Relaxed structures from a DFT study of the reaction Mo(N(CH3)2)4* → Mo(CH3NCH2)(N(CH3)2)3* + H* on Si-terminated tetragonal MoSi2(112) precovered with 4.8 I per nm²

They can include metastable forms and reference structures, such as a clean host or a free molecule. Learned potentials proposed many of the starting structures, and made any amorphous part.

A slab (I8Mo32Si80), relaxed in rev-vdW-DF2 with the first 64 atoms held:
120
Lattice="12.8556 0 0 -0.0108 12.8556 0 0 0 30" pbc="T T F"
Si 0.033 0.033 6
Si 6.461 0.033 6
Si 3.244 3.247 6
Si 9.672 3.247 6
Si 0.028 6.461 6
Si 6.456 6.461 6
Si 3.239 9.675 6
Si 9.667 9.675 6
Si 4.03 0.817 6.673
Si 10.458 0.817 6.673
Si 0.814 4.031 6.673
Si 7.242 4.031 6.673
Si 4.025 7.245 6.673
Si 10.453 7.245 6.673
Si 0.808 10.459 6.673
Si 7.236 10.459 6.673
Mo 1.63 1.631 7.321
Mo 8.058 1.631 7.321
Mo 4.841 4.845 7.321
Mo 11.269 4.845 7.321
Mo 1.624 8.059 7.321
Mo 8.052 8.059 7.321
Mo 4.836 11.273 7.321
Mo 11.263 11.273 7.321
Si 5.657 2.445 7.968
Si 12.085 2.445 7.968
Si 2.44 5.659 7.968
Si 8.868 5.659 7.968
Si 5.652 8.873 7.968
Si 12.079 8.873 7.968
Si 2.435 12.087 7.968
Si 8.863 12.087 7.968
Si 0.015 0.015 8.641
Si 6.443 0.015 8.641
Si 3.226 3.229 8.641
Si 9.654 3.229 8.641
Si 0.01 6.443 8.641
Si 6.438 6.443 8.641
Si 3.221 9.657 8.641
Si 9.649 9.657 8.641
Mo 4.042 0.829 9.289
Mo 10.47 0.829 9.289
Mo 0.826 4.043 9.289
Mo 7.253 4.043 9.289
Mo 4.037 7.257 9.289
Mo 10.465 7.257 9.289
Mo 0.82 10.471 9.289
Mo 7.248 10.471 9.289
Si 1.642 1.643 9.937
Si 8.069 1.643 9.937
Si 4.853 4.857 9.937
Si 11.281 4.857 9.937
Si 1.636 8.071 9.937
Si 8.064 8.071 9.937
Si 4.847 11.285 9.937
Si 11.275 11.285 9.937
Si 5.639 2.427 10.609
Si 12.066 2.427 10.609
Si 2.422 5.641 10.609
Si 8.85 5.641 10.609
Si 5.633 8.855 10.609
Si 12.061 8.855 10.609
Si 2.417 12.069 10.609
Si 8.845 12.069 10.609
Mo 6.444 0.026 11.236
Mo 0.013 6.437 11.248
Mo 6.441 6.441 11.246
Mo 0.038 0.011 11.252
Mo 3.233 3.229 11.251
Mo 9.658 3.224 11.258
Mo 3.223 9.677 11.27
Mo 9.647 9.655 11.254
Si 7.24 4.034 11.84
Si 10.452 0.808 11.876
Si 3.982 0.867 11.857
Si 0.805 4.017 11.861
Si 4.023 7.23 11.86
Si 10.451 7.229 11.851
Si 0.804 10.468 11.873
Si 7.231 10.49 11.892
Si 8.047 1.602 12.623
Si 4.88 11.17 12.633
Si 4.844 4.85 12.744
Si 1.635 8.039 12.74
Si 8.072 8.055 12.742
Si 11.264 11.254 12.743
Si 1.649 1.641 12.77
Si 11.277 4.835 12.795
Mo 12.069 2.406 13.136
Mo 2.412 5.628 13.122
Mo 8.845 5.634 13.149
Mo 5.635 8.814 13.137
Mo 12.051 8.822 13.115
Mo 5.646 2.433 13.154
Mo 8.838 12.048 13.16
Mo 2.374 12.031 13.255
Si 0.05 0.011 13.805
Si 0.066 6.432 13.845
Si 6.483 6.453 13.84
Si 3.316 3.246 13.873
Si 9.725 3.166 13.857
Si 3.3 9.602 13.861
Si 9.735 9.643 13.853
Si 4.676 0.244 14.067
Si 7.348 3.906 14.29
Si 0.912 3.878 14.447
Si 10.518 7.102 14.443
Si 6.985 0.342 14.456
Si 10.609 0.513 14.495
Si 4.074 7.057 14.464
Si 0.926 10.071 14.453
Si 7.388 10.171 14.466
I 3.034 12.767 16.022
I 7.062 1.309 16.819
I 0.834 3.816 16.941
I 10.4 6.917 16.927
I 0.785 9.841 16.934
I 10.931 0.375 16.973
I 4.138 6.922 16.957
I 7.315 10.082 16.956
